At the r²SCAN+rVV10 level, La3SiTe2 (space group No. 71) (remark: metallic, and in good metals electrons carry most of the heat) shows a bulk-to-shear modulus ratio of 1.78, a longitudinal sound velocity of 4.20 km s⁻¹, a transverse wave speed cT of 2.38 km s⁻¹, a Debye-averaged speed of sound of 2.65 km s⁻¹, a Debye temperature θD of 246 K and a κ_min of 0.49 W m⁻¹ K⁻¹.
According to r²SCAN+U, ScHfV2O6 (space group No. 1) has a bulk-to-shear modulus ratio of 2.29, a longitudinal sound velocity of 6.96 km s⁻¹, a transverse wave speed cT of 3.66 km s⁻¹, a Debye-averaged speed of sound of 4.09 km s⁻¹, a Debye temperature θD of 543 K and a κ_min of 1.6 W m⁻¹ K⁻¹.
At the r2SCAN level, SrZnSn3 (space group No. 107) (remark: metallic, and in good metals electrons carry most of the heat) shows a bulk-to-shear modulus ratio of 5.17, a longitudinal sound velocity of 3.12 km s⁻¹, a transverse wave speed cT of 1.23 km s⁻¹, a Debye-averaged speed of sound of 1.39 km s⁻¹, a Debye temperature θD of 137 K and a κ_min of 0.34 W m⁻¹ K⁻¹.
At the r2SCAN level, Lu2Ni12As7 (space group P-6) (remark: metallic, and in good metals electrons carry most of the heat) shows a bulk-to-shear modulus ratio of 3.18, a longitudinal sound velocity of 4.98 km s⁻¹, a transverse wave speed cT of 2.34 km s⁻¹, a Debye-averaged speed of sound of 2.64 km s⁻¹, a Debye temperature θD of 331 K and a κ_min of 0.96 W m⁻¹ K⁻¹.
At the r2SCAN level, PtCu4Zn4 (space group No. 139) (remark: metallic, and in good metals electrons carry most of the heat) shows a bulk-to-shear modulus ratio of 3.54, a longitudinal sound velocity of 4.46 km s⁻¹, a transverse wave speed cT of 2.02 km s⁻¹, a Debye-averaged speed of sound of 2.28 km s⁻¹, a Debye temperature θD of 290 K and a κ_min of 0.86 W m⁻¹ K⁻¹.
According to r2SCAN, ScNbSi2O8 (space group No. 119) has a bulk-to-shear modulus ratio of 2.07, a longitudinal sound velocity of 9.40 km s⁻¹, a transverse wave speed cT of 5.10 km s⁻¹, a Debye-averaged speed of sound of 5.69 km s⁻¹, a Debye temperature θD of 777 K and a κ_min of 2.3 W m⁻¹ K⁻¹.
According to r2SCAN, BaCaPt8B2 (space group No. 191) (remark: metallic, and in good metals electrons carry most of the heat) has a bulk-to-shear modulus ratio of 3.38, a longitudinal sound velocity of 4.04 km s⁻¹, a transverse wave speed cT of 1.86 km s⁻¹, a Debye-averaged speed of sound of 2.10 km s⁻¹, a Debye temperature θD of 244 K and a κ_min of 0.66 W m⁻¹ K⁻¹.
According to r2SCAN, Co2Ni8Zn (space group No. 12) (remark: metallic, and in good metals electrons carry most of the heat) has a bulk-to-shear modulus ratio of 2.15, a longitudinal sound velocity of 6.06 km s⁻¹, a transverse wave speed cT of 3.24 km s⁻¹, a Debye-averaged speed of sound of 3.62 km s⁻¹, a Debye temperature θD of 489 K and a κ_min of 1.4 W m⁻¹ K⁻¹.
According to r²SCAN+U, MgV5O12 (space group P1) has a bulk-to-shear modulus ratio of 1.93, a longitudinal sound velocity of 6.01 km s⁻¹, a transverse wave speed cT of 3.33 km s⁻¹, a Debye-averaged speed of sound of 3.70 km s⁻¹, a Debye temperature θD of 464 K and a κ_min of 1.2 W m⁻¹ K⁻¹.
At the r2SCAN level, Na6Hf2O7 (space group P-1) shows a bulk-to-shear modulus ratio of 1.55, a longitudinal sound velocity of 5.51 km s⁻¹, a transverse wave speed cT of 3.25 km s⁻¹, a Debye-averaged speed of sound of 3.60 km s⁻¹, a Debye temperature θD of 457 K and a κ_min of 1.2 W m⁻¹ K⁻¹.
At the r2SCAN level, pyrite-type PtP2 shows a bulk-to-shear modulus ratio of 1.44, a longitudinal sound velocity of 6.37 km s⁻¹, a transverse wave speed cT of 3.82 km s⁻¹, a Debye-averaged speed of sound of 4.23 km s⁻¹, a Debye temperature θD of 504 K and a κ_min of 1.2 W m⁻¹ K⁻¹.
At the r2SCAN level, ordered Ca3Ga0.5Al0.5 (space group No. 139) (remark: metallic, and in good metals electrons carry most of the heat) shows a bulk-to-shear modulus ratio of 1.44, a longitudinal sound velocity of 4.79 km s⁻¹, a transverse wave speed cT of 2.87 km s⁻¹, a Debye-averaged speed of sound of 3.18 km s⁻¹, a Debye temperature θD of 293 K and a κ_min of 0.56 W m⁻¹ K⁻¹.
According to r²SCAN+U, AgNiScF6 (space group No. 163) has a bulk-to-shear modulus ratio of 3.32, a longitudinal sound velocity of 4.18 km s⁻¹, a transverse wave speed cT of 1.94 km s⁻¹, a Debye-averaged speed of sound of 2.18 km s⁻¹, a Debye temperature θD of 268 K and a κ_min of 0.76 W m⁻¹ K⁻¹.
At the r²SCAN+rVV10 level, RbMnTe2 (space group No. 119) (remark: metallic, and in good metals electrons carry most of the heat) shows a bulk-to-shear modulus ratio of 2.52, a longitudinal sound velocity of 2.84 km s⁻¹, a transverse wave speed cT of 1.45 km s⁻¹, a Debye-averaged speed of sound of 1.62 km s⁻¹, a Debye temperature θD of 148 K and a κ_min of 0.30 W m⁻¹ K⁻¹.
According to r2SCAN, Nb4GaSiC2 (space group P-6m2) (remark: metallic, and in good metals electrons carry most of the heat) has a bulk-to-shear modulus ratio of 1.92, a longitudinal sound velocity of 6.85 km s⁻¹, a transverse wave speed cT of 3.79 km s⁻¹, a Debye-averaged speed of sound of 4.23 km s⁻¹, a Debye temperature θD of 520 K and a κ_min of 1.4 W m⁻¹ K⁻¹.
According to r2SCAN, Co2AlGe (space group No. 123) (remark: metallic, and in good metals electrons carry most of the heat) has a bulk-to-shear modulus ratio of 2.01, a longitudinal sound velocity of 6.43 km s⁻¹, a transverse wave speed cT of 3.52 km s⁻¹, a Debye-averaged speed of sound of 3.92 km s⁻¹, a Debye temperature θD of 517 K and a κ_min of 1.5 W m⁻¹ K⁻¹.